Simulation summary

1. (111) surface of iridium with 25% of its fcc hollows occupied by oxygen in a 2×2 superstructure, surface Ir atom (bonded to 9 Ir, and to Si of the adsorbate; 1.2 Å below the adsorbate-free surface's top heavy atom) beside reacted SiHCl3 (split into Cl2Si (on Ir and O), H (on O) and Cl (on Ir)), at a coverage of 0.98/nm²: r²SCAN+rVV10 (remark: other products may be lower) shortest bond length Ir-Ir 2.65 Å, longest bond length Ir-Ir 2.78 Å, bond length Ir-Si (to the adsorbate) 2.29 Å